Simulation summary

| Compound | Symmetry | Case | Method | Remark | Result |
|---|---|---|---|---|---|
| amorphous HfO2 with 6.7 OH per nm², then modified (added HCl: 5.0 per nm²) | - | recoil ejection of HfCl2 from the surface, HfCl$_{2}$ kicked as a whole normal to and out of the surface, 4 Hf-O and 1 Hf-Cl bonds to the surface, Hf lying 1.85 Å below the top atom, 1.19 nm² lateral cell, 0 K | r2SCAN molecular dynamics | not checked against measurements; may be off, as the trajectory didn't conserve energy well; a learned potential made the glass | est. post-escape outward K.E. of HfCl$_{3}$(OH) (recoil energy 7.127 eV) 0.15 eV |
| added helium atom in amorphous WSi$_{2}$ | - | one supercell, rate-limiting saddle of the lowest-barrier percolating path, Si at 1.68 and 2.10 Å and W at 2.92 Å nearby, without ZPE | PBEsol on rescaled r2SCAN geometries | not checked against measurements; for H in metallic glasses such barriers are mostly above the measured ones; a learned potential made the glass | permeation activation energy E$_{perm}$ per helium atom, from the gas phase 3.82 eV; activation energy for diffusion Q$_{d}$ 2.64 eV |
| AlOs | Pm$\bar{3}$m | free-standing (110) slab, 1.91 nm thick,, 9-atomic-layer-thick film | PBEsol on rescaled r2SCAN geometries | this method missed its lab check on elements' work functions | work function 4.98 eV |
| wurtzite CdS | - | Bi$_{Cd}$ defect | r2SCAN+rVV10 | - | bismuth Bader net charge at a total defect charge of +1 1.34 e |
| TaTiN$_{2}$ | I4$_{1}$/amd | hydrogen trapped by the nitrogen vacancy | r2SCAN+rVV10 on rescaled r2SCAN geometries | not checked against measurements; the real crystal is probably full of vacancies, unlike this ideal one | log₁₀ c$_{v}$ for 50% H trapping at 100 °C (c$_{v}$ in vacancies per host atom) -33.3; log₁₀ c$_{v}$ for 50% H trapping at 400 °C (c$_{v}$ in vacancies per host atom) -18.6; log₁₀ c$_{v}$ for 50% H trapping at 800 °C (c$_{v}$ in vacancies per host atom) -11.8 |
| bare (110)-oriented RuAl surface | - | ordered monolayer of the thiol C6H5F9S (R-SH → RS* + ½ H2, R = 1H,1H,2H,2H-perfluorohexyl) | BEEF-vdW on rev-vdW-DF2 geometries | this kind of calculation missed its lab check; r2SCAN+rVV10's magnetism here may be an artefact | molecular areal density of lowest energy per molecule (candidates 2.28, 2.66 and 3.19) 3.19 molecules/nm² |
| substitutional N at the O site in low-density amorphous InGaZnO$_{4}$ (ρ = 4.75 g/cm³) | - | on O site, pre-defect bond distances to Ga/In/In = 1.84/2.04/2.11 Å | HSE | a learned potential made the glass; not checked against measurements, and a related check on crystals missed; one site in one model | transition level ε(+1/-1) measured from the VBM 1.93 eV |
| CoAl | Pm-3m | interstitial Ar, most stable site, Ar next to 2 Co and 4 Al, Ar taken from Ar gas | r²SCAN | not checked against measurements; run without spin, though r2SCAN would give the crystal moments; the small cell strains the interstitial, raising its energy | energy of solution ΔE$_{sol}$ (ZPE not included) 14.11 eV; zero-point-corrected energy of solution ΔE$_{sol}$ 14.18 eV |
| fluorinated m-ZrO$_{2}$(001) (7.5 bridging F nm⁻²) after exchange of 5.6 O nm⁻² for 2 F apiece | - | A = 1.07 nm² per surface cell | r2SCAN+rVV10 | - | ΔV$_{vac}$ relative to the unmodified surface, referenced to the bulk-like potential in the slab interior 1.20 eV |
| the reaction HCOOH* → COOH* + H* on Rh(111) precovered with 1.3 (Cp) per nm² | - | 1.57 nm² cell | rev-vdW-DF2 | this method missed its lab check on clean surfaces' barriers | E$_{TS}$ − E$_{IS}$, with the adsorbed reactant as initial state 0.32 eV; transition-state energy relative to the separately adsorbed products 1.05 eV |
| bilayer of GaSe-type Ga2SeTe (Se-Ga-Ga-Te from the bottom) on ZrSe2 midway between AbC AccA and AbC BaaB stacking | - | stacking sequence read from the bottom up, capital letters denote anions, lattice-matched by strain | HSE06-D3(BJ) on r2SCAN+rVV10 geometries | not checked against measurements; sensitive to the layer spacing, which this method didn't relax | energy relative to AbC AccA stacking 30.17 meV per unit cell |
| amorphous In-Ga oxide (In:Ga = 1:5) | - | O atom (bonded to 1 In and 2 Ga at 1.88 to 2.16 Å), defect-free, quenched sample 3 | r²SCAN | such values missed their lab check; a learned potential made the glass | ¹⁷O quadrupole coupling constant (C_Q) 6.58 MHz; EFG tensor asymmetry 0.30 |
| a-InGaZnO (In:Ga:Zn = 1:3:6) | - | Ga atom (bonded to 4 O and 1 H; to 4 O without the defect; 1.92 Å from the defect) at interstitial H (charge -1; as H on metal; nearest metals Zn at 1.7 Å, Ga at 1.9 Å, Zn at 2.1 Å, Ga at 2.4 Å and Zn at 2.9 Å) | r²SCAN | such values missed their lab check; a learned potential made the glass; usually not the lowest form at this charge | nuclear quadrupole coupling constant C_Q of ⁷¹Ga -14.5 MHz; EFG tensor asymmetry 0.53 |
| one adsorbed titanium atom at a step with a triangular microfacet (B type) on the (0001) surface of ruthenium | - | - | transition-state theory on r2SCAN+rVV10 with PBEsol's prefactor | this method missed its lab check on barriers; the slab's magnetism may be an artefact | jump rate per path parallel to the step at its foot, 25 °C 4.1e+08 s⁻¹; jump rate per path parallel to the step at its foot, 100 °C 2.4e+09 s⁻¹; jump rate per path parallel to the step at its foot, 250 °C 1.7e+10 s⁻¹; jump rate per path parallel to the step at its foot, 400 °C 5.2e+10 s⁻¹ |
| otherwise clean GaP(110) | - | reaction CH3* → CH2* + H* (decomposition of an adsorbed fragment; the group's H moves to a surface P atom that is three or more bonds from its site, and its C atom bonds to a surface Ga atom that is two bonds from its site) at two bonded surface atoms (Ga-CH3 and P-H), lateral cell size 1.25 nm² | r2SCAN+rVV10 | - | final-state H–P bond length (new bond) 1.41 Å; final-state C–Ga bond length (new bond) 2.09 Å |
| unmodified (10$\bar{1}$0) surface of B4-type (wurtzite) ZnO | - | ligand transfer O* + SOF2 → O-SOF* + F*, which hands F to a top Zn atom (originally bonded to 3 O), A = 1.34 nm² per surface cell | RPBE//r2SCAN+rVV10 | not checked against measurements | binding energy of the reactant on the surface before reaction (negative if bound) -0.15 eV; reaction energy from the separated reactants to the product -1.24 eV |